Computed values

Task: estimate the r2SCAN+rVV10 result for rhombohedral Na4HgP2 (sodium mercury phosphide) in R-3m, rhombohedral.
Answer: average Bader volume of Na 11.0 Å³, average Bader volume of Hg 42.3 Å³ and average Bader volume of P 46.8 Å³